Computed values

unsupported 8-cation-layer ZrO₂ (112) slab cleaved from the tetragonal P42/nmc phase, lattice allowed to relax in the film plane, areas evaluated as cut, nothing adsorbed, axes of the 3.6 × 3.6 × 5.2 Å cell by r2SCAN+rVV10 (remark: not checked against measurements; the film left that phase as it relaxed, and what it became depends on the search) -> minimum principal in-plane strain vs. the bulk lattice (tensile > 0) -9.26 %, larger principal in-plane strain with respect to bulk, tensile positive 4.41 %, energy released on relaxing the in-plane lattice parameters 170.7 meV per cation